First-principles data

crystal & symmetry & functional & remark & E_mix (ref. Na2S and Na2Se, both Fm-3m) [meV atom⁻¹] \\
\hline
Na4SeS & P4/mmm & WC & doubtful: it includes the strain energy of another functional's geometry & 4.09 \\